{"compound": "Mo3 cluster adsorbed on the clean (001) surface of monoclinic WO3", "system": "most stable of the structures adsorbed flat", "method": "r2SCAN+rVV10", "remark": "may include a change of the surface itself; an atom lies within the surface", "closest Mo···Mo contact within the cluster [Å]": 2.42, "shortest adsorbate–O(surface) distance [Å]": 1.95, "Σq_Bader over the cluster atoms [e]": 3.94, "cluster-projected net spin moment, Hirshfeld scheme [μB]": 0.9, "metal–support adhesion energy of the whole cluster, with the free cluster held in its adsorbed shape (positive if bound) [eV]": 9.31}
{"compound": "α-cristobalite SiO2(101) surface with 4.9 single silanol groups per nm²", "system": "band of the B-O stretch of O bonded to B and Hf (mixed with the B-O stretch of OH bonded to B and Hf; B-O stretch of O bonded to B and Si; one mode per cell) at the reacting site after the step B-O-H* + HfCl4 → B-O-HfCl3* + HCl (earlier: BCl3 binds at O-H and loses Cl as HCl, then H2O replaces the grafted group's Cl with OH, releasing HCl (twice)), computational cell 1.6 nm² in area", "method": "PBEsol", "remark": "not checked against measurements; the product may have lower forms; rough, from few k-points", "IR intensity per cell summed over both in-plane directions [km/mol]": 190}
{"compound": "perovskite-phase BaZrO3 with 1 aluminum substituted for zirconium and 1 hydrogen interstitial for every 8 formula units", "system": "configuration: lowest-energy found, stress: none, space group: Pm, axes: pseudocubic (a ≤ b ≤ c)", "method": "PBEsol on r2SCAN+rVV10 geometries", "remark": "not checked against measurements; its symmetry isn't settled", "mean Born dynamical charge of hydrogen in the a direction [e]": 0.75, "avg. H Born effective charge (BEC, bb component) [e]": 0.37, "mean hydrogen Born dynamical charge along c [e]": 0.81}
{"compound": "reaction NiCp(NO)* → Ni(NO)* + (Cp)* on Ni-terminated δ-Ni2Si(100) (axes b < a < c) precovered with 22.9 Ni per nm²", "system": "slab area 1.05 × 10⁻¹⁴ cm² per cell", "method": "r2SCAN+rVV10//rev-vdW-DF2", "remark": "the same calculation in rev-vdW-DF2 missed its lab check on clean surfaces' barriers; the saddle has no imaginary mode on a rigid slab; may include the slab's own magnetism; the clean surface was searched harder than the layer", "ΔETS relative to the clean surface (gas-phase reference for both) [eV]": -1.67}
{"compound": "W", "space_group": "Pm-3n", "system": "Ge on a lattice site, most stable of the symmetry-inequivalent sites", "method": "RPBE on r2SCAN geometries", "remark": "not checked against measurements", "solution energy of Ge relative to bulk Ge [eV]": 0.94}
{"compound": "P/NbSi2(10-12) (Si-terminated surface)", "system": "1.0 P/nm², most stable site", "method": "r2SCAN+rVV10 on rescaled rev-vdW-DF2 geometries", "remark": "the same calculation in rev-vdW-DF2 missed its lab check on pure metals", "adsorption energy for PH3(g) + * → P* + 3/2 H2(g) (negative if exothermic) [eV]": -1.42}
{"compound": "Co substituting for Sc at the Al3Sc(111)/Ti-terminated TiN(111) coincidence interface", "system": "A = 0.87 nm² per solute, coincidence lattice of 1:4 surface meshes, azimuthal rotation 0°, TiN strained by -3.4% and -3.4%", "method": "PBEsol", "remark": "not checked against measurements; an idealized interface, with no sites tried inside the TiN", "segregation energy at the most stable site, relative to a substitutional site in bulk Al3Sc (negative = favorable segregation) [eV]": -0.98}
{"compound": "HfZrO4", "space_group": "Pc", "system": "Y on Zr's site next to a vacancy of O, on the O site with 1 Hf + 2 Zr neighbours at a mean 2.11 Å, net spin 0 μB at charge +1 and 1 μB at charge 0", "method": "DD-r2SCAN", "remark": "the host also self-traps holes; such values missed their lab check", "vertical emission energy for recombination of a valence band hole with the defect in charge state 0 [eV]": 3.02, "vertical photoionization energy for hole emission from charge state +1 [eV]": 5.43}
{"compound": "vapor-phase Nb(CF3)Cl4 splitting into neutral NbCl4 and CF3 fragments", "method": "r2SCAN-D4//ωB97X-D3(BJ)", "remark": "not checked against measurements", "bond dissociation energy (BDE) at 0 K [eV]": 1.52}
{"compound": "tetragonal TiSrO3", "system": "Tc-for-Ti substitution, charge -1, spin 1, about C2h symmetry, nucleus: Tc with 6 O at 1.98 to 2.02 Å, part of the defect and with the most spin", "method": "PBEsol on HSE06 geometries", "remark": "not checked against measurements; some of the distortion may be the host's own", "CQ(⁹⁹Tc) [MHz]": -15.3}
{"compound": "reaction Co(Me-amd)2(g) + 2 SiH3N(CH3)2(g) → CoSi2(s) + 2 CH3CHNCH3(g) + 2 CH3NCH2(g) + 2 HCN(g) + 5 H2(g)", "system": "Me-amd: N,N'-dimethylacetamidinate", "method": "r2SCAN+rVV10//rev-vdW-DF2", "remark": "this method missed its lab check, putting depositions too far uphill", "electronic energy of reaction [eV]": 4.79, "free energy change of the reaction at 200 °C, 1 bar of each gas [eV]": -1.12, "free energy change of the reaction at 300 °C, 1 bar of each gas [eV]": -2.15, "free energy change of the reaction at 400 °C, 1 bar of each gas [eV]": -3.19}
{"compound": "a-Ga-Zn-O (cation ratio Ga:Zn = 1:1)", "system": "O atom (bonded to 2 Ga and 2 Zn at 1.85 to 2.15 Å) (the lower in coupling of 2 such), melt-quench model no. 3, without defects", "method": "HSE06 on r2SCAN geometries", "remark": "such values missed their lab check; a learned potential made the glass", "nuclear quadrupole coupling constant C_Q of ¹⁷O [MHz]": -2.90}
{"compound": "unmodified rhodium (111)", "system": "ordered monolayer of the carboxylic acid C12H24O2 (R-COOH → RCOO* + ½ H2, R = undecyl), 4.6 molecules per square nanometre, with 2 in the computational cell", "method": "rev-vdW-DF2", "number of gauche dihedrals in the tail chains [per cell]": 0, "mean count of surface attachment bonds [per molecule]": 2, "average adsorbate–substrate bond length d(O–Rh) [Å]": 2.08}
{"compound": "Sn_Ga with added H near the a-HfO2/a-InGa3Zn2O8 interface", "system": "1.2 Å into the a-InGa3Zn2O8 from interface 1", "method": "HISS", "remark": "one site in one model; shallow levels aren't counted; includes a wider rearrangement of the stack", "most stable charge state over the full EF range of the a-InGa3Zn2O8 bandgap [e]": 2}
{"compound": "a free-standing (-111) film of 5 cation layers cut from monoclinic (P21/c) HfO2", "system": "with 4 × (O replaced by NH) on each face per 44 Å² cell", "method": "r2SCAN+rVV10", "remark": "the same calculation in HSE06 missed its lab check; sensitive to the arrangement of H; the k-mesh can miss a band edge", "ionisation energy I from bulk Ev (mean of top and bottom faces) [eV]": 4.89}
{"compound": "corundum (Al2O3)", "system": "La-C pair (La(Al)–C(Al)), charge -2, C1 symmetry, atom: the defect's C, with 2 O, 1 Al and 1 La as neighbours", "method": "r2SCAN", "Einstein wavenumber ν̃_E in the stiffest direction with the remaining atoms held fixed [1/cm]": 858, "Einstein-oscillator wavenumber ν̃_E for one atom vibrating along its second-stiffest axis in an otherwise rigid lattice [1/cm]": 756, "lowest principal Einstein frequency of the atom with the rest of the lattice held fixed [1/cm]": 566}
{"compound": "In substituted at the W position in non-crystalline W4N", "system": "mean across local environments, one per site", "method": "r2SCAN", "remark": "a learned potential made the glass", "q_Bader(In) [e]": 0.09, "V_Bader(In) [Å^3]": 16.4, "on-site magnetic moment of In [μB]": 0, "NN distance around In [Å]": 2.54}
{"compound": "Mn substituting for Si at the (101) twin boundary in C54 TiSi2", "system": "1.24 solute atoms per nm², axes named a < b < c", "method": "r2SCAN + Landauer transport", "remark": "this method missed its lab check on pure metals' clean boundaries; what a magnetic solute adds depends strongly on the functional; may not be converged", "spin-up resistance-area product [fΩ m²]": 2.24, "spin-down specific resistance [fΩ m²]": 2.64}
{"compound": "gas-phase proton-transfer reaction MoOCl3 + HCOOH → MoO(HCOO)Cl2 + HCl", "method": "transition-state theory with Eckart tunneling on ωB97M-V//ωB97X-D3(BJ)", "remark": "this method missed its lab check on rates; overstated, as the saddle lies below the reactants", "log10 of the bimolecular rate constant in cm³/(molecule·s) at 100 °C (high-pressure limit)": -14.5, "log10 of the bimolecular rate constant in cm³/(molecule·s) at 200 °C (high-pressure limit)": -14.6, "log10 of the bimolecular rate constant in cm³/(molecule·s) at 300 °C (high-pressure limit)": -14.7, "log10 of the bimolecular rate constant in cm³/(molecule·s) at 400 °C (high-pressure limit)": -14.7}
{"compound": "a regular Si-Si bond near the interface of SiO2 on relaxed Si0.25Ge0.75(001)", "system": "0.7 Å into the Si0.25Ge0.75 from interface 2, total charge 0, reaction: Si-Si + H2O → Si-OH + H-Si", "method": "HISS", "remark": "one path at one site in one model; the bonds that change differ from those named; not checked against measurements", "ETS − EFS [eV]": 1.74}
{"compound": "amorphous In-Ga-Zn-O (In:Ga:Zn = 2:1:2)", "system": "Zn atom (with a share of the trapped electrons; neighbours O at 1.95, 2.01 and 2.07 Å; nearest metal Ga at 2.41 Å; 1.89 Å from the defect) at an O vacancy holding one H (charge -1; as H on metal; the missing O was bonded to 1 In, 1 Ga and 1 Zn; nearest metals Ga at 1.8 Å, Zn at 1.9 Å, Zn at 2.5 Å, In at 2.7 Å and Ga at 3.6 Å)", "method": "LAK on r2SCAN geometries", "remark": "such values missed their lab check; a learned potential made the glass; it may ionize in a larger cell; metals trap two of the electrons, and in HSE06 such forms are almost never as stable as charge +1", "⁶⁷Zn quadrupole coupling C_Q (eQV_zz/h) [MHz]": -20.0, "EFG asymmetry parameter η": 0.51}
{"compound": "bixbyite In2O3", "space_group": "Ia-3", "system": "Ga-Al pair (Ga(In)–Al(In)), charge +1, spin 1/2, on the In site with 6 O at a mean 2.18 Å and the In site with 6 O at a mean 2.19 Å, about C1 symmetry, nucleus: In with 6 O at 2.12 to 2.35 Å, 2.35 Å from the atom with the most spin", "method": "HSE06", "remark": "the isotropic part lacks core polarization", "¹¹⁵In HFC tensor principal value closest to zero [MHz]": -33.5, "indium-115 hyperfine tensor eigenvalue with the second-largest absolute value [MHz]": -35.0, "¹¹⁵In hyperfine A-tensor eigenvalue with the largest absolute value [MHz]": -40.5}
{"compound": "amorphous In-Ga-Zn-O (In:Ga:Zn = 10:1:1)", "system": "In atom (bonded to 5 O at 2.03 to 2.31 Å), melt-quench model no. 6, without defects", "method": "r2SCAN", "remark": "such values missed their lab check, which had only other elements; a learned potential made the glass", "indium-115 quadrupolar coupling C_Q [MHz]": -162, "EFG asymmetry parameter η": 0.76}
{"compound": "the reaction Al(CH3)3Cl* → Al(CH3)2Cl* + CH3* on Ni(111)", "method": "harmonic transition-state theory on rev-vdW-DF2", "remark": "this method missed its lab check on barriers; a bond is so stretched that an adsorbate may be little more than its pieces; a pose with a barely broken bond is lower; only an estimate, as no saddle converged", "300 °C reverse rate constant per site at unit coverages, log10(k/s⁻¹)": 8.2}